Sr₂PdCu₃Sn₄ (No. 21), point defect Zr_Sr, site fraction 1/6 / vdW-DF2 (remark: doubtful: it includes the strain energy of another functional's geometry) / substitution energy: 2.6 eV